Calculated properties

SrYAuSe3 (Cmcm) by PET-OMAD-S (machine-learned potential) -> shear modulus (Hill average) 17.50 GPa, Young's modulus (Hill average) 47.01 GPa, Poisson's ratio (Hill average) 0.343, longitudinal speed of sound in a polycrystal 3.257 km/s, transverse speed of sound in a polycrystal 1.591 km/s, elastic Debye temperature 183.3 K